Simulation summary

DFT-r2SCAN gives AcThB4C2 in R-3m a formation energy of -0.50 eV atom⁻¹.
DFT-r2SCAN predicts that Pd2Gd2O7 in Imma has a formation energy of -2.02 eV atom⁻¹.
DFT-r2SCAN gives Al3GaO6 in Cm a formation energy of -2.99 eV atom⁻¹.
DFT-r2SCAN predicts that Pd6Na2SiH in Fm-3m has a formation energy of -0.33 eV atom⁻¹.
r2SCAN+rVV10 gives Ba2HfTe4 in Pbam a formation energy of -1.55 eV atom⁻¹.
HSE06+D3 predicts that wurtzite ZnS in P63mc has a formation energy of -0.96 eV atom⁻¹. As measured, ZnS (sphalerite, F-43m) has a formation enthalpy of -202.92 kJ/mol (298.15 K).
DFT-r2SCAN gives ZnCaGe2N4 in I-4 a formation energy of -0.48 eV atom⁻¹.
DFT-r2SCAN gives CuMg4Zn12Be2AlTe20 in P1 a formation energy of -0.62 eV atom⁻¹.
r2SCAN+rVV10 gives W3Te2Se4 in C2/m a formation energy of -0.39 eV atom⁻¹.
DFT-r2SCAN gives Nb3ZrSiS4 in I4/mcm (nonmagnetic calculation) a formation energy of -1.11 eV atom⁻¹.
DFT-r2SCAN gives Ba6CaNi2W3O18 in P-3m1 a formation energy of -2.76 eV atom⁻¹.
DFT-r2SCAN predicts that PbPd3Mn2 in Pmmm has a formation energy of -0.38 eV atom⁻¹.
r2SCAN+rVV10 predicts that ReVCr22O72 in Pm has a formation energy of -1.67 eV atom⁻¹.
DFT-r2SCAN predicts that Th3Sc2N6 in R-3c has a formation energy of -1.88 eV atom⁻¹.
r2SCAN+rVV10 gives Sn2BF7 in P21/m (nonmagnetic calculation) a formation energy of -2.72 eV atom⁻¹.
r2SCAN+rVV10 predicts that RhLa5Sb4 in P4/nmm has a formation energy of -1.24 eV atom⁻¹.